Simulation summary

- PtSe2, nanosheet: AM05 electron affinity 4.26 eV